Computed values

| Crystal | Symmetry | System | experiment | Theory | Remark | Ionization energy [eV] |
|---|---|---|---|---|---|---|
| InAlPAs | R3m | (112̄0)-oriented surface, 16.3 Å slab | - | r²SCAN+rVV10 | - | 5.26 |
| Hf₃ZrO₈ | Immm | (0 1 0)-oriented surface, 6.9 Å slab | - | PBE | - | 7.39 |
| NaLaTe₂ | R3̄m | (101̄0)-oriented surface, 7.9 Å slab | - | PBEsol | - | 5.26 |
| Ga₂AlAs₂Sb | P3m1 | (112̄0)-oriented surface, 6.3 Å slab | - | PBE+D3(BJ) | - | 4.98 |
| α-stannous oxide | - | isolated sheet, 3-layer slab | SnO (P4/nmm): ionisation energy 4.65 eV (film, p-type, measured in air, photoelectron spectroscopy in air) | vdW-DF | - | 4.42 |
| CdGeI₄ | Pm | isolated sheet, 2-layer slab | - | HSE06@PBE | doubtful: the step to a band edge, which was taken from another method's bands, may not hold here | 6.32 |
| GaAlNP | P3m1 | (11-20) surface, 3.5 Å film | - | PBEsol | - | 5.59 |
| Pb₅SSe₂Te₂ | R3m | (0 1 0)-oriented surface, 4.4 Å slab | - | LDA | - | 5.05 |